PBE+D3(BJ) gives a sheet of InTe in R3m (1 layer) an ionization potential (IP) of 5.47 eV. PBEsol gives the (010) surface of CoNiB in Ima2 (9.8 Å film) a WF of 4.39 eV. r2SCAN gives the (110) surface of YSc3InN5 in I4mm (9.2 Å film) a γ_surf of 1.09 J m⁻². PBEsol predicts that the (110) surface of NiCu in P4/nmm (7.0 Å film) has a magnetic moment of 0.24 μB per atom. r²SCAN+rVV10 gives rhombohedral Mg2CdZn3O6 (magnesium cadmium zinc oxide) in R3 an average volume per atom of 12.3 A^3/atom. r2SCAN predicts that the (11-20) surface of ilmenite NaSbO3 in R-3 (10.7 Å film) has a theoretical minimum direct band gap of 2.696 eV. In the lab, bulk NaSbO3 (ilmenite, R-3) shows a band gap of 3.6 eV. PBE gives BaSrHfTiO6 in F-43m (remark: doubtful) a harmonic mean of the directional hole effective masses of 1.214 m_0. LDA predicts that monoclinic ordered Hf0.5Zr0.5O2(001) surface in P2_1/c (film 8.1 angstroms in thickness) (remark: doubtful: it includes the strain energy of another functional's geometry) has a γ_surf of 1.69 J m⁻². LDA predicts that B3 aluminum arsenide(110) surface (film 6.1 angstroms in thickness) has a theoretical minimum direct band gap of 0.571 eV. When bulk AlAs (F-43m) is measured, the smallest direct gap is 3.02 eV. PBEsol predicts that a (0001) film of MgCd3 (about 10 Å thick) has a N(E) within ~0.2 eV of EF of 0.371 states/eV per atom. PBE gives a (101)-oriented surface of tetragonal LaCo2As2 (lanthanum cobalt arsenide) in I4/mmm (film 11.4 angstroms in thickness) a γ_surf of 1.01 J m⁻². r2SCAN gives Nb_Mo in trigonal MoSiC2 in P3m1 (doped with 25% niobium) an a-axis lattice constant of 3.134 angstrom, a c-axis lattice parameter of 5.540 angstrom, a mean dopant-site bond length (CN = 4) of 2.111 angstrom and a lattice volume change on a per-atom basis of 1.397 %. r²SCAN+D3(BJ) gives a two-dimensional structure of 3R-molybdenum diselenide (1L nanosheet) an average distance from each atom to its closest neighbor of 2.528 angstrom, a thickness between the outermost atoms of 3.317 angstrom and an a-axis lattice constant of 3.304 angstrom. r2SCAN gives a (001)-oriented surface of orthorhombic YbSi (ytterbium silicide) in Cmcm (film 5.8 angstroms in thickness) a WF of 3.53 eV. PBE+D3(BJ) gives a neutral S vacancy in 2H-MoS2 in P63/mmc (24-atom cell, S-rich) a formation energy of 3.31 eV. PBEsol predicts that Cl_Se in 2H-zinc selenide (1 in every 18 substituted) has a theoretical largest spacing between adjacent energy levels near the Fermi level of 1.194 eV and a theoretical E_LUMO − E_HOMO of 0.000 eV. Experiment gives undoped ZnSe (wurtzite, P63mc) a band gap of 2.8 eV (0 K, direct).